Computed values

Formula; Space group; System; Theory; Result
SrCa3Ir2Au2In8; No. 8; -; r2SCAN+SOC; near-Fermi-level density of states (DOS, window half-width ≈ 0.4 eV) 0.430 states/eV per atom
Zr5Ge3N; P63/mcm; Hf substituting for Zr (8-fold site), 10% Hf; DFT-HSE06; near-Fermi-level density of states (DOS, window half-width ≈ 0.4 eV) 0.347 states/eV per atom
MgIrP; No. 14; Pt_Ir, site fraction 1/8; DFT (LDA); near-Fermi-level density of states (DOS, window half-width ≈ 0.4 eV) 0.233 states/eV per atom
WAs2; No. 12; Ta_W, 16.7% Ta-doped; r2SCAN+rVV10; near-Fermi-level density of states (DOS, window half-width ≈ 0.4 eV) 0.397 states/eV per atom
V2PdAgS4; No. 164; Pd_S^× (next to 1 Ag and 3 V), 32-atom simulation cell; DFT-PBEsol; near-Fermi-level density of states (DOS, window half-width ≈ 0.4 eV) 0.421 states/eV per atom
Sc2Mn3Fe; No. 194; -; optB88-vdW; "near-Fermi-level density of states (DOS, window half-width ≈ 0.4 eV) 1.177 states/eV per atom; near-EF spin polarization 2.92 %; maximum spin magnetic moment on a single atom 1.222 Bohr magnetons"
TiTa2NbC3; R3m; neutral Ta-on-Nb antisite, 28-atom cell; BLYP; near-Fermi-level density of states (DOS, window half-width ≈ 0.4 eV) 0.476 states/eV per atom
Hf2TiSiGe; No. 8; -; rev-vdW-DF2; near-Fermi-level density of states (DOS, window half-width ≈ 0.4 eV) 0.673 states/eV per atom
L12 Fe3Ge; -; Pb_Ge, site fraction 1/8; r2SCAN+rVV10; "near-Fermi-level density of states (DOS, window half-width ≈ 0.4 eV) 0.462 states/eV per atom; near-EF spin polarization -9.40 %; net spin magnetisation per cell 62.82 Bohr magnetons; maximum spin magnetic moment on a single atom 2.758 Bohr magnetons"
MgHf2Ni9; No. 123; Zr_Hf, site fraction 1/8; DFT-r2SCAN; "near-Fermi-level density of states (DOS, window half-width ≈ 0.4 eV) 0.575 states/eV per atom; near-EF spin polarization -41.56 %; net spin magnetisation per cell 4.925 Bohr magnetons; maximum spin magnetic moment on a single atom 0.533 Bohr magnetons"
Y3ScIn4; No. 123; In_Y^× (8-fold site), 32-atom simulation cell; DFT-HSE06; near-Fermi-level density of states (DOS, window half-width ≈ 0.4 eV) 0.484 states/eV per atom
Y2TaPd9; No. 123; B_i^×, 24-atom simulation cell; OFR2; near-Fermi-level density of states (DOS, window half-width ≈ 0.4 eV) 0.555 states/eV per atom
TiAgZn6; No. 123; Zr_Ti, site fraction 1/4; DFT (LDA); near-Fermi-level density of states (DOS, window half-width ≈ 0.4 eV) 0.357 states/eV per atom
Ti2Nb5Mo; I4/mmm; W substituting for Nb (14-fold site), 1 in 20; DFT (LDA); near-Fermi-level density of states (DOS, window half-width ≈ 0.4 eV) 1.449 states/eV per atom
Pd2Ag5; No. 12; -; DFT-PBEsol; near-Fermi-level density of states (DOS, window half-width ≈ 0.4 eV) 0.288 states/eV per atom
B20 NiSi; No. 198; Ti_Si, site fraction 1/16; DFT-PBEsol; near-Fermi-level density of states (DOS, window half-width ≈ 0.4 eV) 0.439 states/eV per atom